Simulation summary

Crystal & Symmetry & System & Theory & Result \\
\hline
orthorhombic Cd2OSe & Cmc21, #36 & - & MACE-MPA-0 (machine-learned potential) & atomic volume 21 Å^3/atom \\
monoclinic strontium magnesium pyrophosphate & C2, #5 & - & r2SCAN meta-GGA & bulk modulus B 102 GPa \\
trigonal La6RhSb2 & P31m, #157 & neutral N in an interstitial position (N_i), periodic cell with 27 atoms & vdW-DF-cx & average DOS within approximately ±0.4 eV of the Fermi level 1.062 states/eV per atom \\
cubic GeHf & Fm-3m, #225 & - & r2SCAN meta-GGA & average DOS within approximately ±0.4 eV of the Fermi level 0.220 states/eV per atom \\
Ba3Sc2Bi4 & C2/m & neutral Ba vacancy (3-fold site), 27-atom cell & r2SCAN meta-GGA & mean outward relaxation of the nearest neighbours around the defect -0.139 Å; max. displacement of host atoms 0.286 Å \\
cubic InPt7 & Fm-3m, #225 & Pb replacing In (Pb_In), 1/4 substitution & r2SCAN meta-GGA & a 7.973 Å; average of the 12 shortest interatomic distances from the doping site 2.856 Å; relative variation of the volume per atom 0.804 % \\
monoclinic AgPd4Sn & C2/m, #12 & (1 0 0) facet, 16.8-Å-thick slab & HSE06 hybrid DFT & calculated band-gap energy 0.0 eV \\
Y2Cu4SnGe3 & C222 & Zn substituting for Cu (site 3 of 3), 1 in 12 & r2SCAN meta-GGA & energy of substitution 0.4 eV \\
orthorhombic Mg2Pd8Zn & Cmmm, #65 & In replacing Mg (In_Mg), 1/6 substitution & DFT (PBEsol) & energy of substitution 0.1 eV \\
Mo6PtAl & P-4m2 & - & r2SCAN meta-GGA & average DOS within approximately ±0.4 eV of the Fermi level 0.726 states/eV per atom \\
tetragonal Al2Ti & I41/amd, #141 & - & DFT-LDA & average DOS within approximately ±0.4 eV of the Fermi level 0.465 states/eV per atom \\
BaPbHgO2Br2 & Cm & neutral Pb vacancy, 28-atom cell & AM05 & calculated largest gap near EF 2.217 eV; calculated E_gap (HOMO-LUMO) 0.590 eV \\
Sn6Ge5Si5 & P3m1 & - & DFT (PBEsol) & calculated E_gap (HOMO-LUMO) 0.000 eV \\
FeSbSe & P21/c & (010) surface, 6.0 Å film & SevenNet-l3i5 (machine-learned potential) & specific surface energy 0.7 J m-2 \\
tetragonal AlGeSc & P4/nmm, #129 & - & MS-B86bl & average DOS within approximately ±0.4 eV of the Fermi level 0.488 states/eV per atom \\
orthorhombic CoHfNiZr & Amm2, #38 & (1 1 0) facet, 6.3-Å-thick slab & HSE06 hybrid DFT & calculated band-gap energy 0.0 eV \\